Calculated properties

crystal & symmetry & case & theory & remark & result & lab value \\
\hline
cubic YCuPdIn intermetallic & F-43m, no. 216 & - & BEEF-vdW & - & lowest optical phonon at the zone centre (negative if imaginary) 84.28 cm⁻¹ & - \\
monoclinic PtSSe & C2/m, no. 12 & biaxial ε∥ = +2.4%, (100) plane & HSE06+D3(BJ) & - & lowest optical phonon at the zone centre (negative if imaginary) 103.3 cm⁻¹ & - \\
MgZrIrRh & F-43m & on the lattice of MgTiIrRh & DFT-r2SCAN & - & lowest optical phonon at the zone centre (negative if imaginary) 193.0 cm⁻¹; electron-phonon coupling constant λ 0.050; electrons' mean free path at 300 K 59.52 nm & - \\
cinnabar (mercury sulfide) & P3_221, no. 154 & (0001)-plane biaxial strain: +3%, cell clamped out of plane & r2SCAN+D3(BJ) & - & lowest optical phonon at the zone centre (negative if imaginary) 36.32 cm⁻¹ & - \\
tetragonal SrNi2Si2 (strontium nickel silicide) & I4/mmm, no. 139 & biaxial ε∥ = -3.6%, (001) plane & HSE12s & - & lowest optical phonon at the zone centre (negative if imaginary) 125.2 cm⁻¹ & - \\
tetragonal Mo2IrRh intermetallic & P4/mmm, no. 123 & - & DFT-PBEsol & - & lowest optical phonon at the zone centre (negative if imaginary) 121.6 cm⁻¹ & - \\
rhombohedral ordered In0.25Ga0.75P0.5As0.5 & R3m, no. 160 & - & MACE-MPA-0 (machine-learned potential) & - & lowest optical phonon at the zone centre (negative if imaginary) 44.16 cm⁻¹ & - \\
orthorhombic Al2PAsO8 & Cmmm, no. 65 & - & DFT-HSE06 & - & lowest optical phonon at the zone centre (negative if imaginary) 194.1 cm⁻¹ & - \\
LaAgSb & P63/mmc & - & MACE-MPA-0 (machine-learned potential) & - & lowest optical phonon at the zone centre (negative if imaginary) 15.61 cm⁻¹ & - \\
monoclinic ordered CdS0.25Se0.75 & Pm, no. 6 & - & DFT-r2SCAN & - & lowest optical phonon at the zone centre (negative if imaginary) 34.17 cm⁻¹ & - \\
monoclinic SiP (silicon phosphide) & C2/m, no. 12 & +1.5% strain applied along the [010] axis & r2SCAN+D3(BJ) & - & lowest optical phonon at the zone centre (negative if imaginary) 98.38 cm⁻¹ & - \\
trigonal CaMgAu2In2 intermetallic & P-3m1, no. 164 & at the lattice parameters of SrMgAu2In2 & PET-MAD-S 1.6 (machine-learned potential) & - & lowest optical phonon at the zone centre (negative if imaginary) 34.35 cm⁻¹ & - \\
rhombohedral PbSnSSe & R3m, no. 160 & under an applied pressure of 0.5 GPa & PET-OMAD-S (machine-learned potential) & - & lowest optical phonon at the zone centre (negative if imaginary) 40.91 cm⁻¹ & - \\
Si3Se4 & Pbam & - & vdW-DF3-opt1 & doubtful: it relaxed to a cell whose proportions differ from the given one's by over 8% & lowest optical phonon at the zone centre (negative if imaginary) 42.25 cm⁻¹ & - \\
Ta2Ti3Mn & R-3m & - & MACE-MPA-0 (machine-learned potential) & - & lowest optical phonon at the zone centre (negative if imaginary) 90.06 cm⁻¹ & - \\
Pb2SiO4 & I4/mmm & - & DFT-HSE06 & - & lowest optical phonon at the zone centre (negative if imaginary) -102.4 cm⁻¹ & - \\
tetragonal ordered Mg0.5Cd0.5Se & P-4m2, no. 115 & - & vdW-DF-C09 & - & lowest optical phonon at the zone centre (negative if imaginary) 37.14 cm⁻¹ & - \\
monoclinic Pb2HgSeS2 & C2/c, no. 15 & - & MACE-MPA-0 (machine-learned potential) & - & lowest optical phonon at the zone centre (negative if imaginary) -42.01 cm⁻¹ & - \\
rhombohedral ordered Ga0.75Al0.25As0.5Sb0.5 & R3m, no. 160 & - & DFT-PBEsol & - & lowest optical phonon at the zone centre (negative if imaginary) 38.31 cm⁻¹ & - \\
trigonal Ga4AlBSb6 & P3m1, no. 156 & - & DFT-PBEsol & - & lowest optical phonon at the zone centre (negative if imaginary) 29.41 cm⁻¹ & - \\
tetragonal ordered InAs0.8Sb0.2 & I-4, no. 82 & - & GFN1-xTB (tight binding) & - & lowest optical phonon at the zone centre (negative if imaginary) 23.79 cm⁻¹ & - \\
tetragonal Be2CuAlTe4 (beryllium copper aluminum telluride) & I-42m, no. 121 & under an applied pressure of 1.5 GPa & DFT-r2SCAN & - & lowest optical phonon at the zone centre (negative if imaginary) 78.85 cm⁻¹; mean electronic relative permittivity 7.677; long-wavelength refractive index (mean over directions) 2.771 & - \\
orthorhombic Be4MgSe4Te & Imm2, no. 44 & - & DFT-HSE06 & - & lowest optical phonon at the zone centre (negative if imaginary) 54.39 cm⁻¹ & - \\
wakefieldite (yttrium orthovanadate) & - & biaxial ε∥ = -1.5%, (001) plane & DFT-PBEsol & - & lowest optical phonon at the zone centre (negative if imaginary) 61.29 cm⁻¹; mean electronic relative permittivity 4.359; long-wavelength refractive index (mean over directions) 2.088; birefringence (extraordinary less ordinary index) 0.203 & unstrained YVO4 (tetragonal, I41/amd): size of the birefringence 0.23 (single crystal, at 589 nm); unstrained YVO4 (zircon type, I41/amd): refractive index 1.98 (at 589 nm, synthetic) \\
tetragonal InAl2PAs2 & I-4m2, no. 119 & - & DFT (LDA) & - & lowest optical phonon at the zone centre (negative if imaginary) 64.21 cm⁻¹ & - \\
tetragonal Au4Al3 intermetallic & I4/mmm, no. 139 & - & EAM (force field) & doubtful: it relaxed to a cell whose proportions differ from the given one's by over 8% & lowest optical phonon at the zone centre (negative if imaginary) 40.52 cm⁻¹ & - \\
orthorhombic Hf2PdSi2 (hafnium palladium silicide) & Immm, no. 71 & - & DFT-r2SCAN & - & lowest optical phonon at the zone centre (negative if imaginary) 118.7 cm⁻¹ & - \\
D022 Pd3In & - & +0.75% strain applied along the [110] axis & DFT-r2SCAN & - & lowest optical phonon at the zone centre (negative if imaginary) 131.3 cm⁻¹ & - \\
tetragonal In3P2As & P-4m2, no. 115 & - & DFT-r2SCAN & - & lowest optical phonon at the zone centre (negative if imaginary) 43.57 cm⁻¹; mean lattice thermal conductivity at 300 K 31.70 W/(m K); lattice thermal conductivity across the c axis at 300 K 34.17 W/(m K); lattice thermal conductivity along the c axis at 300 K 26.76 W/(m K); mean lattice thermal conductivity at 300 K with a single isotope of each element 31.80 W/(m K) & - \\
RbAgZnS2 & C2/c & on the lattice of RbNaZnS2 & DFT-PBEsol & - & lowest optical phonon at the zone centre (negative if imaginary) 24.39 cm⁻¹ & - \\
trigonal Zn3Cd2HgTe6 (zinc cadmium mercury telluride) & P3m1, no. 156 & - & PET-MAD-S 1.6 (machine-learned potential) & - & lowest optical phonon at the zone centre (negative if imaginary) 19.74 cm⁻¹ & - \\
CsIrS2 & R-3m & - & MACE-MPA-0 (machine-learned potential) & - & lowest optical phonon at the zone centre (negative if imaginary) -40.40 cm⁻¹ & - \\